* Ba$_{2}$YFe$_{3}$O$_{8}$ (space group P4/mmm), neutral Ba vacancy (VBa), Ba-rich: r²SCAN+U ΔM$_{net}$ 0.0 μ_B
* θ-alumina, vacancy-mediated Ge diffusion on the Al sublattice, q = -2: hybrid DFT (HSE06) (remark: this method missed its lab check) migration energy barrier in the [0 1 0] direction 3.16 eV